Computed values

* La2AuZnSi2 in P-6m2, (11-20) surface, 6.4 Å film: PET-OMAD-S (machine-learned potential) E_surf 1.15 J/m2
* Ga4AlBP6 in P3m1: DFT (PBEsol) calculated widest band gap in the vicinity of the Fermi level 0.669 eV, calculated energy gap between occupied and unoccupied states 0.669 eV
* Mg5RhAg in P4/mmm, #123, Ru on the Rh site (Ru_Rh), 1 in every 4 substituted: r2SCAN meta-GGA unit-cell edge length a 4.583 angstrom, unit-cell parameter c 6.555 angstrom, avg. dopant–NN distance (8 neighbors) 2.686 angstrom, volume change per atom 0.161 %
* Na2AcSbTe4 in P2/m, #10, neutral antisite Te on the Sb sublattice (Te_Sb), supercell of 32 atoms: HSE06 hybrid DFT calculated widest band gap in the vicinity of the Fermi level 0.809 eV, calculated energy gap between occupied and unoccupied states 0.000 eV
* La3IrNi2Sn3 in P-62m, #189, (10-10) surface plane, 19.2 Å thick layer: HSE06 hybrid DFT calculated band gap 0.00 eV
* VCu2 in P6/mmm, #191: OFR2 density of states within about 0.2 eV of the Fermi energy 0.388 states/eV per atom, mean Fermi speed 3.775 10⁵ m/s
* YPt2In in P2_1/m, #11: SOGGA (remark: doubtful) density of states within about 0.2 eV of the Fermi energy 0.516 states/eV per atom
* Au4Ga3Sb3 in P3m1, #156, In on the Au site (In_Au) (site 3 of 4), 1 in every 12 substituted: AM05 density of states within about 0.4 eV of the Fermi energy 0.382 states/eV per atom
* Ag2S3 in Fdd2, (100) surface, 9.0 Å film: r2SCAN meta-GGA E_surf 0.42 J/m2
* Bi2O2ClBr in P4mm, sheet, 2 layers: HSE06@PBE calculated direct gap E_g,dir 3.912 eV
* Ni3Ti-type TiPd3, Sn on the Ti site (Sn_Ti) (site 2 of 2), 1 in every 12 substituted: DFT (PBEsol) substitution energy E_sub 0.55 eV
* Ba2Au5Ga, (100) film, slab thickness of about 10 Å, surface indexed in the ordered cell: DFT (PBEsol) density of states within about 0.2 eV of the Fermi energy 0.435 states/eV per atom
* ordered Ga0.5Al0.5As0.5Sb0.5 in Pmm2, #25, (010) surface plane, 14.6 Å thick layer: HISS calculated direct gap E_g,dir 1.705 eV
* Ti2NiPtGe2 in P-4m2, #115: r2SCAN+rVV10 enthalpy of mixing ΔH_mix from the F-43m end members TiPtGe and TiNiGe 21.48 meV per atom
* hexagonal LaH3O3, neutral interstitial O (O_i), supercell of 28 atoms: HSE06 hybrid DFT largest host-atom relaxation distance 1.029 angstrom
* B-type Sc2O3 in C2/m, #12: HISS calculated widest band gap in the vicinity of the Fermi level 6.131 eV, calculated energy gap between occupied and unoccupied states 6.131 eV [measured: Sc2O3 (bixbyite, Ia-3): band gap 6.3 eV]
* Rh5AgIn4 in P4/mmm, #123, (110) surface plane, 9.0 Å thick layer: DFT (PBEsol) density of states within about 0.2 eV of the Fermi energy 0.760 states/eV per atom
* GdTl9Te6 in I4/m, Hg substituting for Tl (9-fold site), 1 in 18: DFT (PBEsol) (remark: doubtful) net μ_spin per cell 13.78 μ_B, maximum spin magnetic moment on a single atom 6.922 μ_B
* HfTa2MoC4 in C2/m, #12, (010) surface plane, 6.3 Å thick layer: DFT (PBEsol) WF 4.11 eV
* ordered Ba2Zn0.25Hg0.75As0.5P1.5 in P1, #1: N12 (remark: doubtful: it includes the strain energy of another functional's geometry) formation energy from the elements -0.74 eV per atom
* fluorite-type AuIn2, Hg on the In site (Hg_In), 1 in every 16 substituted: r2SCAN meta-GGA unit-cell edge length a 6.571 angstrom, avg. dopant–NN distance (4 neighbors) 2.901 angstrom, volume change per atom 0.248 %
* Ta2WVS8 in Pmm2, #25: HSE06+D3(BJ) calculated band gap 0.00 eV
* HfTi3VN5 in Cm, #8, neutral vacancy on the Ti sublattice (v_Ti) (site 2 of 3), supercell of 30 atoms: r2SCAN meta-GGA near-E_F spin polarization -2.20 %, maximum spin magnetic moment on a single atom 1.523 μ_B
* MgHfPd2 in Fm-3m, #225, Mn on the Hf site (Mn_Hf), 1 in every 8 substituted: r2SCAN meta-GGA density of states within about 0.4 eV of the Fermi energy 0.544 states/eV per atom, near-E_F spin polarization -2.12 %, net μ_spin per cell 4.254 μ_B, maximum spin magnetic moment on a single atom 4.377 μ_B
* Sc2PdCu2 in P4/mbm: PET-OMat-S (machine-learned potential) min. optical phonon freq. at Γ (imag. as negative) 45.90 1/cm
* rocksalt PbSe, Zr on the Pb site (Zr_Pb), 1 in every 16 substituted: r2SCAN meta-GGA unit-cell edge length a 6.160 angstrom, avg. dopant–NN distance (6 neighbors) 2.764 angstrom, volume change per atom -1.085 %
* TiMo3S4Se4 in P3m1, #156, neutral vacancy on the S sublattice (V_S) (site 1 of 4), supercell of 36 atoms: SCAN+rVV10 density of states within about 0.4 eV of the Fermi energy 0.202 states/eV per atom
* α-GeSe in Pnma, #62, Zn on the Ge site (Zn_Ge), 1 in every 16 substituted: DFT-LDA calculated widest band gap in the vicinity of the Fermi level 0.841 eV, calculated energy gap between occupied and unoccupied states 0.841 eV [measured: undoped GeSe (orthorhombic, Pnma): band gap 1.16 eV]
* Sc3Ru2Cu in P4/mmm, #123, (110) surface plane, 6.8 Å thick layer: HSE06 hybrid DFT (remark: doubtful: it includes the strain energy of another functional's geometry) E_surf 1.98 J/m2
* Na2LaSbS4 in P2/m, #10: DFT (PBEsol) bulk modulus 43 GPa
* AlB2-type MoB2: mTASK density of states within about 0.4 eV of the Fermi energy 0.438 states/eV per atom
* ordered Ba0.5Sr0.5Al2Ge2 in Cmmm, #65: DFT (PBEsol) density of states within about 0.4 eV of the Fermi energy 0.240 states/eV per atom, ω_max(Γ) of the simulation cell 322.1 1/cm, enthalpy of mixing ΔH_mix from the I4/mmm end members BaAl2Ge2 and SrAl2Ge2 2.308 meV per atom